Calculated properties

Calculations on a (1 0 0)-oriented FeCaO₂Cl surface (C2/m, no. 12) (film 18.7 angstroms in thickness) with HSE03 (remark: not the ground state; doubtful: this k-mesh is coarse for a metal) yield a conduction band minimum below the vacuum level of 4.83 eV.

Calculations on a (11-20)-oriented AlInSe₂ surface (R3m, no. 160) (film 7.4 angstroms in thickness) with GGA-PBEsol yield a conduction band minimum below the vacuum level of 4.60 eV.

With mBEEF, we obtain for a (1 0 0)-oriented Sc₂Te₃ surface (Fddd, no. 70) (film 8.1 angstroms in thickness) a conduction band minimum below the vacuum level of 4.50 eV.

Calculations on a freestanding sheet of Zr₂HfS₃Se₃ (R3, no. 146) (N = 3 layers) with r2SCAN+D3(BJ) (remark: doubtful) yield a conduction band minimum below the vacuum level of 5.25 eV.

Calculations on a (1 0 0)-oriented AlIn₂N₃ surface (I-4m2, no. 119) (film 8.4 angstroms in thickness) with HSE12 yield a conduction band minimum below the vacuum level of 4.07 eV.

With r²SCAN, we obtain for a (1 1 0)-oriented fergusonite NbLuO₄ surface (C2/c, no. 15) (film 9.3 angstroms in thickness) a conduction band minimum below the vacuum level of 1.92 eV.

With HSE, we obtain for a (11-20)-oriented LiNbO3-type TiMgO₃ surface (R3c, no. 161) (film 10.1 angstroms in thickness) a conduction band minimum below the vacuum level of 3.48 eV.

With HSE, we obtain for the (11-20) surface of hexagonal CsVCl3 (P63/mmc) (14.4 Å film) (remark: not the ground state) a conduction band minimum below the vacuum level of 1.84 eV.